GaAl5N5As (R3) by LDA => harmonic mean of the directional hole effective masses 0.748 m_0
BaSiSe3 (C2/m) by HSEsol (remark: doubtful) => harmonic mean of the directional hole effective masses 0.838 m_0
AuLa2LiO2Se2 (P-4m2, No. 115) by PBEsol => harmonic mean of the directional hole effective masses 0.455 m_0, modulus of rigidity (Hill average) 34.15 GPa, E_Hill 88.94 GPa, elastic stiffness c11 147.0 GPa, elastic stiffness c12 51.06 GPa
Te2P2Se (R-3m, No. 166) by r2SCAN+D3(BJ) => harmonic mean of the directional hole effective masses 0.219 m_0